DFT results

formula & symmetry & system & functional & result \\
\hline
tetragonal YRe$_4$Si$_2$ & No. 136 & Ga$_{Si}$, 1 out of 8 & DFT (PBEsol) & density of states within about 0.4 eV of the Fermi energy 0.479 states/eV per atom \\
hexagonal Hf$_3$Cu$_4$Si$_2$ & No. 189 & Ni$_{Cu}$ (12-fold site), 1 out of 12 & HSE06 hybrid DFT & density of states within about 0.4 eV of the Fermi energy 0.266 states/eV per atom \\
Pd2AuSn & P4/mmm & neutral Pd vacancy, 32-atom cell & DFT (PBEsol) & density of states within about 0.4 eV of the Fermi energy 0.487 states/eV per atom \\
orthorhombic La$_2$Ir$_5$Ni$_5$ & No. 47 & Ag$_{Ir}$ (next to 4 Ir and 4 Ni), 10% Ag substitution & r2SCAN-L & density of states within about 0.4 eV of the Fermi energy 0.968 states/eV per atom \\
tetragonal Ti$_5$Ru$_4$Zn & No. 123 & neutral V$_{Ru}$ (site 2 of 2), 40-atom supercell & HSE06 hybrid DFT & density of states within about 0.4 eV of the Fermi energy 0.315 states/eV per atom \\
rhombohedral Mn$_3$GeC & No. 166 & Pb$_{Ge}$, 1 out of 7 & DFT-LDA & density of states within about 0.4 eV of the Fermi energy 0.819 states/eV per atom; spin polarization near the Fermi level -32.50 %; total spin moment m$_s$ of the cell 67.84 μ_B; highest spin moment of any atom 3.445 μ_B \\
211 MAX phase Nb$_2$AlC & - & Mg$_{Al}$, 12.5% Mg substitution & r2SCAN meta-GGA & density of states within about 0.4 eV of the Fermi energy 0.355 states/eV per atom \\
triclinic CsVS$_3$ & No. 2 & Ba$_{Cs}$, 25% Ba substitution & r2SCAN meta-GGA & density of states within about 0.4 eV of the Fermi energy 0.236 states/eV per atom; spin polarization near the Fermi level 79.35 %; total spin moment m$_s$ of the cell 5 μ_B; highest spin moment of any atom 1.196 μ_B \\